Calculated properties

HSE06 predicts that the Au adatom defect in free-standing monolayer TiS3 (remark: depends on the cell's size; not checked against measurements) has a formation energy when neutral (from fcc Au) of 1.97 eV.

HSE06 gives H_ad–Sn_W complex, free-standing 2H-phase WS2 single layer (remark: the same atoms are lower as another defect; a lower bound, as the guest's own compounds aren't counted; not checked against measurements) a formation energy when neutral (W-rich, with Sn from α-Sn and H from H2 gas) of 5.89 eV and a formation energy when neutral (S-rich, with Sn from α-Sn and H from H2 gas) of 3.15 eV.

HSE06 predicts that Zr substitutional at the Pt site of freestanding single-layer 1T-PtSe2 (remark: a hybrid suits the metal reservoir poorly; a lower bound, as the guest's own compounds aren't counted; not checked against measurements) has a formation energy when neutral (Pt-rich, with Zr from hcp Zr) of -2.56 eV and a formation energy when neutral (Se-rich, with Zr from hcp Zr) of -4.11 eV.

r2SCAN+rVV10 gives (Y_MoV_Te) pair in suspended monolayer 2H-MoTe2 (remark: a lower bound, as the guest's own compounds aren't counted; not checked against measurements) a formation energy when neutral (Mo-rich, with Y from hcp Y) of 0.68 eV and a formation energy when neutral (Te-rich, with Y from hcp Y) of 0.35 eV.